{"formula": "carbon diselenide", "sg": "Cmce, No. 64", "case": "at a pressure of 1 GPa", "xc": "HSEsol", "remark": "doubtful: it includes the strain energy of another functional's geometry", "ΔH relative to R-3c [meV per atom]": -11.73}